Y2SSe2 (R-3m) by r2SCAN+D3(BJ) -> hole conductivity effective mass (directional harmonic mean) 0.995 m0
half-Heusler HfRhAs by HLE17 -> hole conductivity effective mass (directional harmonic mean) 0.217 m0
Au2CdGeSe2S2 (P1) by PBEsol+U -> hole conductivity effective mass (directional harmonic mean) 0.685 m0
AgGaP2Se5S (P1) by r2SCAN+D3(BJ) -> hole conductivity effective mass (directional harmonic mean) 0.706 m0, highest Gamma-point phonon wavenumber of the calculated cell 530.2 cm⁻¹, ΔH_mix relative to AgGaP2S6 (C2) and AgGaP2Se6 (C2) 1.912 meV per atom
TaNbO2I4 (Cm) by TASK (remark: doubtful) -> hole conductivity effective mass (directional harmonic mean) 1.368 m0
ScInN2 (P-3m1) by r2SCAN -> hole conductivity effective mass (directional harmonic mean) 0.426 m0, Hill-averaged shear modulus GH 128.3 GPa, E_VRH 316.9 GPa, C11 392.2 GPa, C12 111.4 GPa
beta-rubidium silanide by r2SCAN+SOC -> hole conductivity effective mass (directional harmonic mean) 1.078 m0
NaAuBaSe2 (P2/c) by PBEsol -> hole conductivity effective mass (directional harmonic mean) 0.672 m0, Hill-averaged shear modulus GH 12.20 GPa, E_VRH 32.37 GPa, Poisson's ratio (Hill) 0.327, longitudinal acoustic velocity (polycrystalline average) 2.835 km s⁻¹